Calculated properties

| compound | symmetry | theory | result |
|---|---|---|---|
| TlAu3Se2 | P-3m1 | vdW-DF-cx | volume 25.5 Å³/atom |
| Ta5Ir2B12 | R3m | DFT-PBE | energy of formation -0.54 eV/atom |
| PdPtAu2Zn4 | P4/mmm | DFT-PBE | energy of formation -0.37 eV/atom |
| PdCl2 | Pmma | DFT-PBE | net moment 0.00 μB/atom |
| NaRe3O2N4 | C2/c | DFT-r2SCAN | volume 12.7 Å³/atom |
| NbMnSb | F-43m | DFT-PBE | net moment 0.33 μB/atom |
| Li2CuN | P63/mmc | r²SCAN+rVV10 | density 3.59 g/cm³; cohesive energy 3.38 eV/atom; states at Fermi level 0.053 per eV per atom |
| Co2Be7Si2 | Cm | DFT-PBE | energy of formation -0.18 eV/atom |
| MnMo2O7 | P42/m | DFT-PBE | volume 37.0 Å³/atom |
| Ca2SiB7 | Cmmm | DFT-r2SCAN | bulk modulus 113 GPa |
| AgNO3 | P21/m | r²SCAN, from the elastic constants | longitudinal sound speed of a polycrystal 2.83 km/s; shear sound speed of a polycrystal 1.15 km/s; Debye temperature from the elastic constants 138 K |
| TmNi3BeB | P6/mmm | DFT-PBE | density 8.65 g/cm³; energy above competing phases -8 meV/atom; states at Fermi level 0.34 per eV per atom |
| RbMgAlF6 | P4mm | DFT-HSE06 | computed band gap 8.06 eV |
| CsKHg2F6 | Fm-3m | DFT-r2SCAN | shear modulus 17 GPa; Young's modulus 46 GPa |
| SrUO4 | R-3m | DD-r²SCANH with spin-orbit coupling | computed band gap 3.68 eV |
| Na2CaSc2O5 | Cm | DFT-HSE06 | volume 11.9 Å³/atom |